Calculated properties

ScPd2Si2 (I4/mmm, no. 139); r²SCAN (remark: without LO-TO splitting); highest optical phonon frequency at Γ: 509 cm-1